DFT results

Compound; Case; Method; Remark; Initial-state In 1s binding-energy shift (relative to its element's mean in the defect-free film) [eV]; Initial-state In 1s binding-energy shift (relative to the same atom without the defect) [eV]
amorphous phase of InGaZnO4 (3 K/ps quench); "In atom (bonded to 6 O; 3.94 Å from the defect) at an O vacancy holding one H (charge +1; as H on metal; the missing O was bonded to 1 Ga and 2 Zn; nearest metals Ga at 1.5 Å, Zn at 2.0 Å, Zn at 2.6 Å, Ga at 2.9 Å and Ga at 2.9 Å)"; DFT (r2SCAN); "not checked against measurements; a learned potential made the glass; includes a lasting rearrangement of the glass; without the cell's charged background, about 0.2 eV higher per unit of positive charge; with the core hole its sign may differ"; 0.44; -0.18